Formula	System	Functional	Remark	Result
the reaction Rh(CH3)(CO)2* → Rh(CO)2* + CH3* on Rh(211)	-	optB88-vdW//rev-vdW-DF2	the same calculation in rev-vdW-DF2 missed its lab check	activation barrier relative to the adsorbed reactant 0.03 eV
elementary step Si(CH3)(CHCH2)* → SiCHCH2* + CH3* on θ-CuAl2(001) with Al termination	-	RPBE//rev-vdW-DF2	-	activation barrier relative to the adsorbed reactant 1.38 eV
the reaction cyclo[CCH(O)CHCHCHCH]* → CHCHCHCHCCHO* on Ir(211)	-	r2SCAN+rVV10//rev-vdW-DF2	the same calculation in rev-vdW-DF2 missed its lab check	activation barrier relative to the adsorbed reactant 0.68 eV
*AlHCl2 → *AlCl2 + *H over Ni(111)	-	optB88-vdW//rev-vdW-DF2	the same calculation in rev-vdW-DF2 missed its lab check; the saddle is mainly another motion than the bond's breaking	activation barrier relative to the adsorbed reactant 0.17 eV; transition-state energy referenced to the vapor-phase reactant -1.56 eV
the reaction CH3CHCH2* → CH2CHCH2* + H* on Cu(111)	-	RPBE//rev-vdW-DF2	the reactant is unbound in this method, so this means little	activation barrier relative to the adsorbed reactant 1.21 eV
CHCC* dissociation into CHC* and C* on Mo(111)	-	optB88-vdW//rev-vdW-DF2	the same calculation in rev-vdW-DF2 missed its lab check	activation barrier relative to the adsorbed reactant 1.08 eV
the reaction cyclo[C(C(C)(CH3))CCC(CH)CHCH]* → cyclo[C(C(C)(CH3))CCC(C)CHCH]* + H* on Ru(0001)	-	optB88-vdW//rev-vdW-DF2	the same calculation in rev-vdW-DF2 missed its lab check	activation barrier relative to the adsorbed reactant 0.59 eV
reaction Si(CH3)(N(C(CH3)(NCH3))(CH3))* → SiN(C(CH3)(NCH3))(CH3)* + CH3* on Co(0001)	-	RPBE//rev-vdW-DF2	-	activation barrier relative to the adsorbed reactant 1.22 eV
elementary step CH3NH(ad) → CH3(ad) + NH(ad) on ε-TaN(10-11) terminated by N atoms	-	RPBE//rev-vdW-DF2	-	activation barrier relative to the adsorbed reactant 1.39 eV
the reaction Ir(cod)* → Ir(cyclo[CCH2CH2CHCHCH2CH2CH])* + H* on Si-terminated IrSi(011) (axes b < a < c)	cod: 1,5-cyclooctadiene	RPBE//rev-vdW-DF2	-	activation barrier relative to the adsorbed reactant 1.71 eV
formation of AlH* and N(CH3)2* from AlH(N(CH3)2)* on the Al3Ti(110) surface terminated by Al atoms	-	rev-vdW-DF2	this method missed its lab check	activation barrier relative to the adsorbed reactant 0.83 eV
OH* → H* + O* on Al-terminated RuAl(100)	-	RPBE//rev-vdW-DF2	-	activation barrier relative to the adsorbed reactant 1.03 eV
reaction Sc(CH3NC(CH3)NCH2)(Me-amd)2* → Sc(Me-amd)2* + CH3NC(CH3)NCH2* on Al/Sc-terminated Al3Sc(111)	Me-amd: N,N'-dimethylacetamidinate	optB88-vdW//rev-vdW-DF2	the same calculation in rev-vdW-DF2 missed its lab check; the barrier may be too low, as DFT didn't follow the whole path	activation barrier relative to the adsorbed reactant 0.54 eV
the reaction NiCp(NO)* → Ni(Cp)* + NO* on Al/Ni-terminated NiAl(110)	-	r2SCAN+rVV10//rev-vdW-DF2	the same calculation in rev-vdW-DF2 missed its lab check	activation barrier relative to the adsorbed reactant 0.63 eV; transition-state energy referenced to the vapor-phase reactant -1.87 eV
the reaction Al(N(CH3)2)3Cl* → Al(N(CH3)2)2Cl* + N(CH3)2* on Al-terminated Al3Ta(110)	-	rev-vdW-DF2	this method missed its lab check; the barrier may be too low, as DFT didn't follow the whole path	activation barrier relative to the adsorbed reactant 0.30 eV
the reaction SiI4* → SiI3* + I* on Si-terminated TaSi2(10-12)	-	r2SCAN+rVV10//rev-vdW-DF2	the same calculation in rev-vdW-DF2 missed its lab check; it probably has a faster way to split	activation barrier relative to the adsorbed reactant 0.09 eV; transition-state energy referenced to the vapor-phase reactant -0.66 eV